Q: What does r²SCAN give for GaAuLa₄ (P2₁/m)?
A: The number of 5d electrons per lanthanum atom in filled states is 2.3, the occupied La 5d band centre relative to EF is -1.33 eV, the number of 4f electrons per lanthanum atom in filled states is 0.1, the occupied La 4f band centre relative to EF is -1.10 eV, the number of 5d electrons per gold atom in filled states is 9.5 and the occupied Au 5d band centre relative to EF is -4.85 eV.